When ordered AgIn0.5Ga0.5TeSe (C2) is calculated with r2SCAN for the defects, against the other code's G0W0 band edges, the p-type pinning energy E_pin(p) − E_VBM(G₀W₀) is 0.45 eV and the depth of the n-type pinning level below the G₀W₀ quasiparticle CBM is -0.29 eV. We ran r²SCAN on Au2MgO4 (I41) and found that its mass density is 9.61 g/cm^3, its energy relative to competing phases is -19 meV per atom and its E_coh per atom is 3.82 eV/atom. We ran r2SCAN+rVV10 on phosphorus(III) fluoride (P213) and found that its mean atomic volume is 17.3 Å³/atom. We ran r2SCAN+rVV10 on AlMgAsSe (Pmn21) (temperature: 300) and found that its lattice thermal conductivity along the most conductive direction at 300 K (BTE, r2SCAN) is 27.18 W/m·K, its direction-averaged phonon thermal conductivity of the isotopically pure crystal at 300 K from the Boltzmann transport equation with r2SCAN is 23.40 W/m·K, its four-phonon scattering rate of heat-carrying phonons normalized to their total rate at 300 K (Boltzmann equation, r2SCAN functional) is 12.4 %, its phonon mean free path at 50% cumulative lattice thermal conductivity at 300 K (BTE, r2SCAN) is 134.1 nm, its r2SCAN phonon thermal conductivity in the a direction at 300 K from Boltzmann transport theory is 27.18 W/m·K and its lattice contribution to the thermal conductivity along b at 300 K (Boltzmann transport, r2SCAN meta-GGA) is 17.81 W/m·K. We ran r²SCAN on Ba2SiSb4 (C2/m) and found that its phonon mean free path at 50% cumulative lattice thermal conductivity at 300 K (BTE, r2SCAN) is 18.7 nm and its four-phonon scattering rate of heat-carrying phonons normalized to their total rate at 300 K (Boltzmann equation, r2SCAN functional) is 8.1 %. We ran RPBE against the same mixture relaxed again on InLa4S3 (Pm-3m) (compare: mixture) and found that its RPBE formation energy with respect to the mixture of competing phases is 101 meV per atom. We ran r2SCAN+rVV10 on ordered PbSn0.5Ge0.5Te2(010) surface (Cm) and found that its E_surf is 0.44 J/m^2. We ran r²SCAN on Co4Be17Al3 (R3m) and found that its mean atomic volume is 8.9 Å³/atom. When zinc titanium nitride (P3m1) is calculated with at 0 K, r2SCAN, the maximum clamped Pockels coefficient r^S is 30.55 pm/V, the largest clamped electro-optic figure of merit n³r/ε with ε along the field is 7.64 pm/V and the clamped n³r along the optimal direction is 994.2 pm/V. When Zn2Pt3Ba(20-21) surface (P6/mmm) is calculated with r2SCAN+rVV10, the vacuum work function is 3.60 eV. When Ta2Sc5C4N3 (R-3m) is calculated with r²SCAN, the magnetic moment is 0.00 Bohr magnetons per atom. We ran r2SCAN+rVV10 on Sn2Au3Sb(10-16) surface (P63/mmc) and found that its vacuum work function is 4.53 eV. We ran r²SCAN on ThSiO4 (P21/c) and found that its K0 is 164 GPa. We ran r2SCAN+rVV10 on W3BS8 (Pmc21) and found that its K0 is 35 GPa. We ran r²SCAN on Zn2PtCa2P3 (P63/mmc) and found that its mean atomic volume is 19.4 Å³/atom. When akimotoite (magnesium metasilicate) is calculated with HSE, the ΔEf is -2.83 eV/atom. As measured, it has a formation enthalpy of -1509 kJ/mol, or -3.128 eV/atom (akimotoite, 298 K). We ran r²SCAN on TaTiB2(015) surface (Amm2) and found that its E_surf is 3.43 J/m^2. We ran r2SCAN+U+rVV10 on strontium nickelate (C2/c) and found that its ΔEf is -1.83 eV/atom. We ran Boltzmann equation in r2SCAN+U on TiCoMg30O32 (P4/mmm) (remark: without scattering by spins) and found that its lattice thermal conductivity anisotropy κ_max/κ_min at 300 K (r2SCAN+U, BTE) is 1.05, its lattice thermal conductivity along the least conductive direction at 300 K (BTE, r2SCAN+U) is 25.96 W/m·K and its κl,avg at T = 300 K from r²SCAN+U is 26.4 W/m·K. When 2H-WTe2 (P63/mmc) is calculated with r2SCAN+rVV10, the mass density is 9.46 g/cm^3, the energy relative to competing phases is 30 meV per atom and the E_coh per atom is 4.55 eV/atom. Experimentally, WTe2 (Pmn21) has a density of 9.43 g/cm³. When tellurium(IV) oxide(011) surface (Pbca) is calculated with r2SCAN+rVV10, the E_surf is 0.39 J/m^2. When the (010) surface of SrPt4P6 (C2/c) is calculated with r²SCAN, the E_vac − E_VBM is 4.43 eV. When ZrFr2O3(010) surface (Cmce) is calculated with GGA-PBEsol, the E_surf is 0.13 J/m^2. We ran r2SCAN+rVV10 on the (311) surface of zinc-blende BP (F-43m) (remark: may be polar) and found that its E_surf is 2.42 J/m^2.